| compound | case | functional | remark | result |
|---|---|---|---|---|
| EtSH adsorbed on fluorinated MgO(111), with 13.1 bridging F per nm² | coverage 1.09 per nm², intact | r²SCAN+rVV10 | not checked against measurements | adsorption energy (negative if bound) -0.26 eV |
| pyridine adsorbed on GaN(10-10), with one F on each top Ga and one H on each top N | molecularly adsorbed at 1.01 per nm² | r²SCAN+rVV10 in VASP | not checked against measurements | adsorption energy (negative if bound) -0.77 eV |
| N2O adsorbed on fluorinated bixbyite In2O3(111) with 3.4 bridging F per nm² | molecularly adsorbed at 0.56 per nm² | r²SCAN+rVV10 | not checked against measurements | adsorption energy (negative if bound) -0.46 eV |
| C2H6 adsorbed on Sc/Si-terminated ScSi(010) (axes c < a < b) | - | rev-vdW-DF2 | this method missed its lab check | adsorption energy (negative if bound) -0.36 eV; formation energy (against CH4(g) and H2(g)) 0.35 eV |
| CO adsorbed on GaAs(100)-(2×2), ending in As-S pairs | coverage 0.78 per nm², intact | r²SCAN+rVV10 | not checked against measurements; a bond of the surface opens | adsorption energy (negative if bound) -0.32 eV |
| SiH2I2 on hydroxylated wurtzite-phase ZnO(0001) carrying 5.6 μ-OH groups per nm² | molecularly adsorbed at 0.92 per nm² | RPBE-D3//r²SCAN+rVV10 | not checked against measurements; the slab has an unscreened polarization field; at best metastable, as a reacted form is lower in r2SCAN+rVV10; a bond of the surface opens | adsorption energy (negative if bound) -1.65 eV |
| CH3C(O)CHCCH2 adsorbed on Si-terminated IrSi(011) (axes b < a < c) precovered with 15.3 Si per nm² | 1.57 nm² cell | RPBE//rev-vdW-DF2 | the same calculation in rev-vdW-DF2 missed its lab check on clean surfaces; the surface itself rearranges; the layer is metastable | adsorption energy (negative if bound) -1.79 eV; change in adsorption energy from the clean surface (positive if weaker) -0.25 eV |
| H2O adsorbed on the Ir(111) surface precovered with 2.9 × 10^14 CH2CHCH2/cm² | cell cross-section 1.03 nm^2 | r²SCAN+rVV10//rev-vdW-DF2 | the same calculation in rev-vdW-DF2 missed its lab check on clean surfaces | adsorption energy (negative if bound) -0.47 eV |
| GaMe3 adsorbed on bare Ag(111) | coverage 0.87 per nm², intact | vdW-DF2 | the same calculation in r2SCAN+rVV10 missed its lab check | adsorption energy (negative if bound) -0.42 eV |
| HCHO adsorbed on Ru(0001) precovered with 1.3 hfac per nm² | 1.59 nm² cell, hfac: hexafluoroacetylacetonate | rev-vdW-DF2 | this method missed its lab check on clean surfaces | adsorption energy (negative if bound) -1.45 eV |
| Co(CO)4 adsorbate on the Co/Si-terminated CoSi(100) slab with a pre-existing Si adlayer of 13.7 atoms nm⁻² | cell cross-section 1.17 nm^2 | RPBE//rev-vdW-DF2 | the same calculation in rev-vdW-DF2 missed its lab check on clean surfaces; the surface itself rearranges | adsorption energy (negative if bound) -0.79 eV |
| CH2CCH2 adsorbed on Ni-terminated δ-Ni2Si(100) (axes b < a < c) precovered with 8.6 SiCl per nm² | cell cross-section 1.05 nm^2 | rev-vdW-DF2 | this method missed its lab check on clean surfaces; the layer has a lower arrangement that the search missed | adsorption energy (negative if bound) -0.23 eV |
| (CH3)2NNH2 adsorbed on Rh(111) precovered with 6.0 Cl per nm² | 1.01 nm² cell | RPBE//rev-vdW-DF2 | the same calculation in rev-vdW-DF2 missed its lab check on clean surfaces | adsorption energy (negative if bound) -0.01 eV; change in adsorption energy from the clean surface (positive if weaker) 0.35 eV |
| ZrCl4 adsorbed on bare Re(0001) | coverage 0.95 per nm², intact | r²SCAN+rVV10 | this method missed its lab check | adsorption energy (negative if bound) -2.87 eV |
| SiH4 adsorbed on (111)-oriented, Ni/Si-terminated NiSi after prior adsorption of 1.7 CH2CHCH2 per nm² | cell cross-section 1.16 nm^2 | RPBE//rev-vdW-DF2 | the same calculation in rev-vdW-DF2 missed its lab check on clean surfaces; it may split as it lands | adsorption energy (negative if bound) 0.30 eV |
| HBr adsorbed on AlN(0001) with 3/4 ML F (three F per four top Al atoms) | molecularly adsorbed at 1.00 per nm² | HSE06-D3//r²SCAN+rVV10 | not checked against measurements; the slab has an unscreened polarization field; at best metastable, as a reacted form is lower in r2SCAN+rVV10; a bond of the surface opens | adsorption energy (negative if bound) -1.22 eV |
| CoCp2 adsorbed on bare β-Ga2O3(010) | molecularly adsorbed at 0.73 per nm² | HSE06-D3//r²SCAN+rVV10 | not checked against measurements; the surface is metastable, as it has a lower form; at best metastable, as a reacted form is lower in r2SCAN+rVV10 | adsorption energy (negative if bound) -1.44 eV |
| SiMe3(NHSiMe3) adsorbed on aminated monoclinic HfO2(001), with 3.8 bridging NH2 and 3.8 bridging OH per nm² | molecularly adsorbed at 0.95 per nm² | RPBE-D3//r²SCAN+rVV10 | not checked against measurements; the surface is metastable, as it has a lower form | adsorption energy (negative if bound) -0.97 eV |
| SiCl4 on Si-terminated CoSi2(111) with 3.4 acac nm⁻² preadsorbed | 1.49 nm² cell, acac: acetylacetonate | r²SCAN+rVV10//rev-vdW-DF2 | the same calculation in rev-vdW-DF2 missed its lab check on clean surfaces; the surface itself rearranges; the layer rearranges into a lower form than its reference; the layer has a lower arrangement that the search missed | adsorption energy (negative if bound) -0.36 eV |
| Sc(MeCp)3 adsorbed on Al/Sc-terminated Al3Sc(111) precovered with 15.3 Al per nm² | cell cross-section 2.03 nm^2 | rev-vdW-DF2 | this method missed its lab check on clean surfaces; the surface itself rearranges | adsorption energy (negative if bound) -1.44 eV; change in adsorption energy from the clean surface (positive if weaker) 0.19 eV |
| W(CO)6 adsorbed on Si(111), with one Cl on each top Si atom | coverage 0.87 per nm², intact | r²SCAN+rVV10 | not checked against measurements | adsorption energy (negative if bound) -0.33 eV |
| Si2Cl6 adsorbed on chlorinated rutile TiO2(110), with 2.6 terminal Cl and 2.6 bridging Cl per nm² | coverage 0.87 per nm², intact | HSE06-D3//r²SCAN+rVV10 | not checked against measurements; depends on the slab's thickness | adsorption energy (negative if bound) -0.94 eV |
| InMe3 adsorbed on hydroxylated monoclinic ZrO2(001), with 7.5 bridging OH per nm² | molecularly adsorbed at 0.93 per nm² | ωB97M-V//r²SCAN+rVV10 | not checked against measurements | adsorption energy (negative if bound) -1.21 eV |
| Ta(NMe2)5 adsorbed on bare Cu2O(111) | coverage 0.81 per nm², intact | HSE06-D3//r²SCAN+rVV10 | not checked against measurements | adsorption energy (negative if bound) -2.74 eV |
| Ti(CH3)2Cp2 adsorbed on Si-terminated C54-TiSi2(111) precovered with 13.2 H per nm² | cell cross-section 1.82 nm^2 | rev-vdW-DF2 | this method missed its lab check on clean surfaces; the surface itself rearranges; the layer rearranges into a lower form than its reference; the layer has a lower arrangement that the search missed; the search may have missed a lower arrangement of the layer; may include a further rebuilding of the surface | adsorption energy (negative if bound) -0.65 eV; change in adsorption energy from the clean surface (positive if weaker) 0.02 eV |
| C2H4 on unpassivated, bare Cu(100) | molecularly adsorbed at 0.99 per nm² | RPBE | the same calculation in r2SCAN+rVV10 missed its lab check | adsorption energy (negative if bound) 0.01 eV |
| aniline adsorbed on bare amorphous Al2O3 | coverage 0.90 per nm², intact | r²SCAN+rVV10 | not checked against measurements; one small patch, and a learned potential made the glass | adsorption energy (negative if bound) -1.80 eV |
| SiCl4 adsorbed on F-precovered (16.3 nm⁻²) Si-terminated NbSi2(10-12) | cell cross-section 1.53 nm^2 | optB88-vdW//rev-vdW-DF2 | the same calculation in rev-vdW-DF2 missed its lab check on clean surfaces; the surface itself rearranges; the layer rearranges into a lower form than its reference; the layer has a lower arrangement that the search missed; may include a further rebuilding of the surface | adsorption energy (negative if bound) -0.46 eV; change in adsorption energy from the clean surface (positive if weaker) 0.05 eV |
| HfCp(NMe2)3 adsorbed on bare TiN(111), ending in Ti | molecularly adsorbed at 0.68 per nm² | r²SCAN+rVV10 | this method missed its lab check; partly dissociated, with a bond stretched by over 18%; may include a change of the slab's magnetic state; the slab's magnetism is unchecked; the slab's magnetism is probably much exaggerated; at best metastable, as a reacted form is lower in r2SCAN+rVV10 | adsorption energy (negative if bound) -4.98 eV |
| Ni(acac)2 adsorbed on Al-terminated NiAl(100) | acac: acetylacetonate | rev-vdW-DF2 | this method missed its lab check | adsorption energy (negative if bound) -6.69 eV; formation energy (against Ni(s), CH4(g), H2O(g) and H2(g)) 4.46 eV |
| RuO4 adsorbed on Al-terminated RuAl(100) precovered with 16.7 H per nm² | 1.07 nm² cell | rev-vdW-DF2 | this method missed its lab check on clean surfaces; the surface itself rearranges; the layer rearranges into a higher form than its reference, and a lower one may exist | adsorption energy (negative if bound) -7.34 eV; change in adsorption energy from the clean surface (positive if weaker) 0.53 eV |
| SiH4 adsorbed on Si-terminated tetragonal WSi2(112) precovered with 4.8 CH3 per nm² | 1.24 nm² cell | optB88-vdW//rev-vdW-DF2 | the same calculation in rev-vdW-DF2 missed its lab check on clean surfaces | adsorption energy (negative if bound) -0.24 eV; change in adsorption energy from the clean surface (positive if weaker) 0.04 eV |